Simulation summary

Mn<sub>3</sub>CdN [Pm-3m, no. 221], lattice parameters set to Mn<sub>3</sub>ZnN values / LDA (VWN) / density of states within about 0.2 eV of the Fermi level 1.291 states/eV per atom / spin polarisation near the Fermi level -22.09 % / largest spin moment on one atom 2.179 μB
MgCoGa [I4mm, no. 107], lattice parameters set to MgRuGa values / r²SCAN / density of states within about 0.2 eV of the Fermi level 0.612 states/eV per atom / mean Fermi velocity 3.651 10⁵ m/s / spin polarisation near the Fermi level -38.29 % / largest spin moment on one atom 1.094 μB
V<sub>2</sub>In [I4/mmm, no. 139], -3% (001) biaxial strain / HSE / density of states within about 0.2 eV of the Fermi level 0.407 states/eV per atom / mean Fermi velocity 5.775 10⁵ m/s / energy relative to the unstrained cell 29.09 meV/atom / mean in-plane stress, positive in tension -10.23 GPa
Hf<sub>2</sub>NbSb [P4/mmm, no. 123] / WC / density of states within about 0.2 eV of the Fermi level 0.634 states/eV per atom / mean Fermi velocity 4.286 10⁵ m/s